{"formula": "SrPbP", "sg": "No. 129", "case": "at 1.5 gigapascals", "xc": "r2SCAN", "ΔV/V_0 [%]": -3.284}
{"formula": "AlBAs2", "sg": "R3m", "case": "at 5 GPa", "xc": "r2SCAN", "ΔV/V_0 [%]": -4.778}
{"formula": "ThOsH6", "sg": "R-3m", "case": "at 4 GPa", "xc": "r2SCAN", "ΔV/V_0 [%]": -3.451}
{"formula": "BaMnGe", "sg": "No. 129", "case": "at 1 gigapascals", "xc": "PBEsol", "ΔV/V_0 [%]": -3.669}
{"formula": "Co2Pt8ZnCd", "sg": "I4/mmm", "case": "at 10 GPa", "xc": "r2SCAN", "ΔV/V_0 [%]": -3.967}
{"formula": "ordered In0.5Ga0.5P", "sg": "No. 156", "case": "at 1.5 gigapascals", "xc": "PBEsol", "ΔV/V_0 [%]": -1.942}
{"formula": "NbMo2Se2Te4", "sg": "No. 156", "case": "at 3 gigapascals", "xc": "r2SCAN+rVV10", "ΔV/V_0 [%]": -6.540}
{"formula": "La4Mg3Ga", "sg": "R-3m", "case": "at 1 GPa", "xc": "r2SCAN", "ΔV/V_0 [%]": -2.522}
{"formula": "Sr3Zn3BiAs2H3", "sg": "No. 146", "case": "at 7.5 gigapascals", "xc": "HSE06", "ΔV/V_0 [%]": -12.00}
{"formula": "AlBN2", "sg": "No. 160", "case": "at 6 gigapascals", "xc": "r2SCAN", "ΔV/V_0 [%]": -2.195}
{"formula": "TiSiC2", "sg": "P-4m2", "case": "at 1.5 GPa", "xc": "r2SCAN", "ΔV/V_0 [%]": -0.769}
{"formula": "Mn", "sg": "No. 166", "case": "at 10 gigapascals", "xc": "r2SCAN", "ΔV/V_0 [%]": -2.982}